Computed values

Calculations on an In atom (bonded to 4 O at 2.05 to 2.14 Å) in a-In–Ga–Zn–O with cation ratio In:Ga:Zn = 2:3:1 (non-defective cell, melt-quench realization 1) with DFT-r2SCAN (remark: such values missed their lab check, which had only other elements; a learned potential made the glass; the sign means little, as η is near 1) yield a ¹¹⁵In NQCC (C_Q) of -193 MHz and an electric-field-gradient (EFG) asymmetry η of 0.97.

Calculations on an In atom (bonded to 6 O; 3.52 Å from the defect) at an O vacancy (charge +2; the missing O was bonded to 3 In and 1 Zn; nearest metals In at 2.2 Å, Zn at 2.3 Å, In at 2.4 Å, In at 2.6 Å and Ga at 3.1 Å) in amorphous InGaZnO4 with LAK on r2SCAN geometries (remark: such values missed their lab check, which had only other elements; a learned potential made the glass) yield a ¹¹⁵In NQCC (C_Q) of -161 MHz.

With HSE06 on r2SCAN geometries, we obtain for an In atom (bonded to 5 O at 2.09 to 2.18 Å) in amorphous In-Ga-Zn oxide (In:Ga:Zn = 1:3:2) (defect-free, quenched sample 4) (remark: such values missed their lab check, which had only other elements; a learned potential made the glass) a ¹¹⁵In NQCC (C_Q) of -244 MHz.

Calculations on an In atom (with a share of the trapped electrons; neighbours O at 2.10, 2.20, 2.30 and 2.40 Å; nearest metal Zn at 2.68 Å; 4.08 Å from the defect) at interstitial H (charge -1; as a hydroxyl; nearest metals Ga at 2.4 Å, Zn at 2.5 Å, Zn at 2.6 Å, Ga at 2.8 Å and Ga at 3.0 Å) in a-In–Ga–Zn–O with cation ratio In:Ga:Zn = 1:1:4 with DFT-r2SCAN (remark: such values missed their lab check, which had only other elements; a learned potential made the glass; it may ionize in a larger cell; metals trap two of the electrons, and in HSE06 such forms are almost never as stable as charge +1) yield a ¹¹⁵In NQCC (C_Q) of -232 MHz and an electric-field-gradient (EFG) asymmetry η of 0.36.

Calculations on an In atom (bonded to 5 O; 3.45 Å from the defect) at an O vacancy holding two H (charge 0; as two H on metals; the missing O was bonded to 1 In, 2 Ga and 1 Zn; nearest metals Zn at 1.9 Å, Ga at 2.0 Å, In at 2.2 Å, Ga at 3.0 Å and Ga at 3.2 Å) in a-In–Ga–Zn–O with cation ratio In:Ga:Zn = 1:2:1 with DFT-r2SCAN (remark: such values missed their lab check, which had only other elements; a learned potential made the glass; includes a lasting rearrangement of the glass; the sign means little, as η is near 1) yield a ¹¹⁵In NQCC (C_Q) of -288 MHz and an electric-field-gradient (EFG) asymmetry η of 0.98.

Calculations on an In atom (bonded to 6 O at 2.15 to 2.26 Å) in a-In–Ga–Zn–O with cation ratio In:Ga:Zn = 5:1:3 (non-defective cell, melt-quench realization 1) with r2SCAN with semicore states (remark: such values missed their lab check, which had only other elements; a learned potential made the glass) yield a ¹¹⁵In NQCC (C_Q) of -123 MHz.

Calculations on an In atom (with a share of the trapped electrons; neighbours O at 2.09, 2.19, 2.26 and 2.32 Å; nearest metal Ga at 2.65 Å; 1.73 Å from the defect) at an O vacancy (charge 0; the missing O was bonded to 1 In and 2 Ga; nearest metals Ga at 1.5 Å, In at 1.7 Å, Ga at 2.9 Å, In at 3.0 Å and Zn at 3.2 Å) in a-In–Ga–Zn–O with cation ratio In:Ga:Zn = 4:2:3 with LAK on r2SCAN geometries (remark: such values missed their lab check, which had only other elements; a learned potential made the glass) yield a ¹¹⁵In NQCC (C_Q) of -356 MHz and an electric-field-gradient (EFG) asymmetry η of 0.04.

With HSE06 on r2SCAN geometries, we obtain for an In atom (bonded to 5 O and 1 H; to 6 O without the defect; 1.95 Å from the defect) at interstitial H (charge -1; as H on metal; nearest metals Ga at 1.7 Å, In at 2.0 Å, Ga at 3.1 Å, Ga at 3.2 Å and Ga at 3.2 Å) in amorphous In-Ga oxide (In:Ga = 1:5) (remark: such values missed their lab check, which had only other elements; a learned potential made the glass; usually not the lowest form at this charge; includes a lasting rearrangement of the glass) a ¹¹⁵In NQCC (C_Q) of -284 MHz.

Calculations on an In atom (bonded to 5 O at 2.06 to 2.19 Å) in a-In–Ga–Zn–O with cation ratio In:Ga:Zn = 2:2:1 (non-defective cell, melt-quench realization 6) with r2SCAN with semicore states (remark: such values missed their lab check, which had only other elements; a learned potential made the glass) yield a ¹¹⁵In NQCC (C_Q) of 229 MHz.

Calculations on an In atom (bonded to 5 O at 2.08 to 2.20 Å) in amorphous In-Ga-Zn oxide (In:Ga:Zn = 2:1:1) (defect-free, quenched sample 6) with HSE06 on r2SCAN geometries (remark: such values missed their lab check, which had only other elements; a learned potential made the glass) yield a ¹¹⁵In NQCC (C_Q) of 77 MHz.

With HSE06 on r2SCAN geometries, we obtain for an In atom (bonded to 6 O; 3.35 Å from the defect) at interstitial H (charge +1; as a hydroxyl; nearest metals In at 2.6 Å, In at 2.6 Å, Ga at 2.7 Å, In at 3.1 Å and Zn at 3.2 Å) in amorphous In-Ga-Zn oxide (In:Ga:Zn = 10:1:1) (remark: such values missed their lab check, which had only other elements; a learned potential made the glass) a ¹¹⁵In NQCC (C_Q) of 172 MHz.

With LAK on r2SCAN geometries, we obtain for an In atom (bonded to 5 O; 3.69 Å from the defect) at an O vacancy holding one H (charge -1; as H on metal; the missing O was bonded to 2 In and 1 Zn; nearest metals Ga at 1.1 Å, Zn at 1.8 Å, Zn at 2.0 Å, In at 3.3 Å and Zn at 3.4 Å) in a-In–Ga–Zn–O with cation ratio In:Ga:Zn = 3:1:1 (remark: such values missed their lab check, which had only other elements; a learned potential made the glass; it may ionize in a larger cell; metals trap two of the electrons, and in HSE06 such forms are almost never as stable as charge +1) a ¹¹⁵In NQCC (C_Q) of -283 MHz.